Computed values

AuCuCs2I6(1 0 0) surface [#139], 16.1 Å film by HSE06 hybrid DFT -> VBM depth below vacuum 6.39 eV
InAl3As4 [Pmm2], Hg substituting for Al (site 2 of 2), 1 in 12 by DFT (PBEsol) -> computed max. energy gap near EF 0.895 eV, computed HOMO-LUMO gap 0.000 eV
Pd3Mn2(1 0 1) surface [#139], 9.0 Å film by r2SCAN meta-GGA (remark: not the ground state) -> WF 4.05 eV
TaSi2C3 [I-4m2] by r2SCAN meta-GGA -> unit-cell parameter a 3.176 Å, lattice parameter c 13.87 Å, mass per unit volume 6.482 g/cm^3, mean nearest-neighbour distance 1.936 Å, shortest interatomic contact 1.906 Å
PtLaGeN [#129] by r2SCAN meta-GGA -> density of states within about 0.4 eV of the Fermi energy 0.356 states/eV per atom
AlGa5As2Sb4 [#6] by r2SCAN meta-GGA -> computed max. energy gap near EF 0.234 eV, computed HOMO-LUMO gap 0.234 eV
Ga4In3P4As3 [#160], neutral In_{As} (next to 1 Ga and 3 In), 42-atom cell by r2SCAN+rVV10 (remark: doubtful: the moment doesn't fit the electron count, so bands are partly filled on this k-mesh) -> M_tot per cell 0.667 Bohr magnetons, largest atomic spin magnetic moment 0.074 Bohr magnetons
Al3InPAs3(11-20) surface [#156], 4.0 Å film by HISS -> VBM depth below vacuum 6.39 eV
Ag2In2GeO6 [C2/m] by r2SCAN meta-GGA -> unit-cell parameter a 5.431 Å, cell parameter along the b axis 9.468 Å, lattice parameter c 6.269 Å
AlZn2Ca4 [#166] by DFT-LDA -> compression modulus 36 GPa
CaZn [R-3m], Ni substituting for Zn, 1 in 14 by HSE06 hybrid DFT -> density of states within about 0.4 eV of the Fermi energy 0.629 states/eV per atom
AlGa2NAs2 [#8] by mBEEF (remark: doubtful: it includes the strain energy of another functional's geometry) -> formation energy from the elements -0.44 eV atom⁻¹
Ni2Ti [#194] by r2SCAN meta-GGA -> formation energy from the elements -0.34 eV atom⁻¹
MgSe [#136], Bi_{Se}, 1 in 16 by r2SCAN meta-GGA -> M_tot per cell 1 Bohr magnetons, largest atomic spin magnetic moment 0.337 Bohr magnetons
Te6AsP7 [#6] by r2SCAN+D3(BJ) (remark: doubtful: it includes the strain energy of another functional's geometry) -> formation energy from the elements 0.21 eV atom⁻¹
Sn6Ge14As [#1], far pair by vdW-DF-cx (remark: doubtful: it includes the strain energy of another functional's geometry) -> E(pair) − E(isolated defects) 0.269 eV